Calculated properties

* complex of Ga(C2H5)2(CH3) with Al(C2H5)(CH3)2 formed when Ga(C2H5)3 and Al(CH3)3 exchange ligands in the gas phase, total electron spin 0: ωB97X-D3(BJ) Al-C distance (bond that the reaction forms) 1.97 Å, Al-C Mayer bond order (bond that the reaction forms) 1.08
* gaseous Al(tBu)2⁺, singlet, cation of: bis(tert-butyl)aluminium: ωB97X-D3(BJ) Al-C distance (center to ligand) 1.937 Å, C-Al-C angle 179 degrees
* reactant complex of the gas-phase ligand exchange Al(CH3)2Cl + Al(CH3)2Cl → Al(CH3)Cl2 + Al(CH3)3, total electron spin 0: ωB97X-D3(BJ) Al-C distance (bond that the reaction forms) 4.22 Å, Al-C Mayer bond order (bond that the reaction forms) 0.00
* reactant-side complex (gas-phase ligand exchange, Ga(CH3)3 + AlH(CH3)2 → GaH(CH3)2 + Al(CH3)3), total electron spin 0: ωB97X-D3(BJ) Al-C distance (bond that the reaction forms) 2.12 Å, Al-C Mayer bond order (bond that the reaction forms) 0.61
* complex of Al(C2H5)2(CH3) with Al(C2H5)(CH3)2 formed when Al(C2H5)3 and Al(CH3)3 exchange ligands in the gas phase, total electron spin 0: ωB97X-D3(BJ) Al-C distance (shorter bond that the reaction breaks) 2.12 Å, Al-C Mayer bond order (shorter bond that the reaction breaks) 0.60, Al-C distance (longer bond that the reaction breaks) 3.67 Å, Al-C Mayer bond order (longer bond that the reaction breaks) 0.00, Al-C distance (shorter bond that the reaction forms) 1.96 Å, Al-C Mayer bond order (shorter bond that the reaction forms) 1.09
* gaseous AlMe(NMe2)⁺, singlet, cation of: (dimethylamido)(methyl)aluminium: ωB97X-D3(BJ) Al-C distance (center to ligand) 1.907 Å, Al-N distance 1.719 Å, C-Al-N angle 180 degrees
* gaseous AlMe(OMe)2, name: dimethoxo(methyl)aluminium: ωB97X-D3(BJ) Al-C distance (center to ligand) 1.937 Å, Al-O distance (center to ligand) 1.697 Å, smallest C-Al-O angle 121 degrees, largest C-Al-O angle 123 degrees, O-Al-O angle 117 degrees